Computed values

Task: estimate the r²SCAN on HSE06 geometries result for Mn on the Ga site adjacent to Be on the Ga site in hexagonal gallium nitride (charge -1, spin 2, about Cs symmetry, nucleus: Ga with 4 N at 1.94 to 1.97 Å, 3.1 Å from the atom with the most spin, mean of 2 alike).
Answer: C$_Q$(⁶⁹Ga) 5.73 MHz and net unpaired spin inside the atomic Voronoi polyhedron 0.010 electrons